Calculated properties

Formula, Symmetry, Theory, Result
monoclinic Rb5PuO6, "C2/m, no. 12", DFT-r2SCAN, cell volume per atom 20.3 Å³/atom
hexagonal Hf3CuAl3Si2, "P-62m, no. 189", DFT-r2SCAN, shear modulus G 83.6 GPa; Young's modulus 210 GPa; Poisson ratio 0.26; density 8.44 g/cm³; modulus of hydrostatic compression 143 GPa; Ranganathan–Ostoja-Starzewski anisotropy index 0.33